Simulation summary

Formula  Symmetry  Theory  Remark  Formation energy [eV per atom]
CaS₂  Pna2₁  LDA  doubtful: it includes the strain energy of another functional's geometry  -1.52
ZrTa₂Al₄  I4/mmm  r2SCAN  -  -0.42